DFT results

Task: estimate the rev-vdW-DF2 result for an ordered monolayer of the phosphonic acid C12H11O3P (R-PO(OH)2 → RPO3H* + ½ H2, R = biphenyl-4-yl) on bare Au(111) (4.58 molecules per nm², 2 per cell) (remark: without the herringbone reconstruction).
Answer: average number of bonds to the surface 2 per molecule and average length of the bonds between the molecule's oxygen and surface gold 2.31 Å

Task: estimate the rev-vdW-DF2 result for an ordered monolayer of the carboxylic acid C7H6O2 (R-COOH → RCOO* + ½ H2, R = phenyl) on (110) face of bare tantalum (grafting density 5.21 molecules/nm², 2 per simulation cell) (remark: a carboxylate has bent over, and binds through its carbon too).
Answer: average number of bonds to the surface 7 per molecule, average length of the bonds between the molecule's oxygen and surface tantalum 2.17 Å and average length of the bonds between the molecule's carbon and surface tantalum 2.59 Å